DFT results

A random atom in low-density amorphous structure of InGaZnO4 at 5.53 grams per cubic centimetre (defect-free) was studied in LAK ΔSCF on r²SCAN geometries (remark: not checked against measurements; a learned potential made the glass), where its ΔE_B(In 3d) relative to the In average in the defect-free film (mean of 16 sites) equals 0.01 eV, its lowest of 16 site-resolved indium 3d binding-energy shifts, with the indium mean in the defect-free film taken as zero equals -0.42 eV, its maximum ΔE_B(In 3d) over 16 sites, referenced to the mean for In in the defect-free film equals 0.31 eV, its dispersion (1 s.d.) of indium 3d core-level shifts among 16 sites equals 0.18 eV, its average In 3d binding energy shift of the 6 In atoms coordinated by 5 O, with respect to the In average in the defect-free film equals 0.05 eV and its average In 3d binding energy shift of the 10 In atoms coordinated by 6 O, with respect to the In average in the defect-free film equals -0.01 eV.